DFT results

NbC (niobium monocarbide) (space group Fm$\bar{3}$m), in tension along [110], other stresses relaxed
functional: r²SCAN
remark: past the first instability in r2SCAN
transverse strain along [001] at 25% tensile strain: -4.0 %
transverse strain along [001] at 27.5% tensile strain: -4.3 %
transverse strain along [001] at 30% tensile strain: -4.6 %
transverse strain along [001] at 32.5% tensile strain: -4.9 %
transverse strain along [001] at 35% tensile strain: -5.2 %
transverse strain along [001] at 37.5% tensile strain: -5.5 %

Mo (space group Im-3m), ordered alloy with P on 1 of 16 Mo sites, neutral Mo15P cell of symmetry Pm-3m, in tension along [100], other stresses relaxed
functional: r²SCAN
transverse strain along [010] at 1% tensile strain: -0.3 %
transverse strain along [010] at 2.5% tensile strain: -0.7 %
transverse strain along [010] at 5% tensile strain: -1.4 %
transverse strain along [010] at 7.5% tensile strain: -2.2 %
transverse strain along [010] at 10% tensile strain: -2.9 %
transverse strain along [010] at 12.5% tensile strain: -3.7 %

Ru (ruthenium metal) (space group P6$_{3}$/mmc), ordered In-for-Ru substitution (1 per 16 Ru sites), neutral Ru15In cell of symmetry P-6m2, in tension along [0001], other stresses relaxed
functional: r²SCAN
remark: run without spin, though a magnetic state lies lower at the highest stress
lateral strain normal to both the tensile axis and [2$\bar{1}$$\bar{1}$0] at 1% elongation: -0.3 %
lateral strain normal to both the tensile axis and [2$\bar{1}$$\bar{1}$0] at 2.5% elongation: -0.6 %
lateral strain normal to both the tensile axis and [2$\bar{1}$$\bar{1}$0] at 5% elongation: -1.1 %
lateral strain normal to both the tensile axis and [2$\bar{1}$$\bar{1}$0] at 7.5% elongation: -1.5 %
lateral strain normal to both the tensile axis and [2$\bar{1}$$\bar{1}$0] at 10% elongation: -2.0 %
lateral strain normal to both the tensile axis and [2$\bar{1}$$\bar{1}$0] at 12.5% elongation: -2.4 %

GaSb (gallium antimonide) (space group F$\bar{4}$3m), in tension along [111], other stresses relaxed
functional: r²SCAN
transverse strain along [1$\bar{1}$0] at 1% tensile strain: -0.2 %
transverse strain along [1$\bar{1}$0] at 2.5% tensile strain: -0.4 %
transverse strain along [1$\bar{1}$0] at 5% tensile strain: -0.7 %
transverse strain along [1$\bar{1}$0] at 7.5% tensile strain: -1.0 %
transverse strain along [1$\bar{1}$0] at 10% tensile strain: -1.2 %
transverse strain along [1$\bar{1}$0] at 12.5% tensile strain: -1.4 %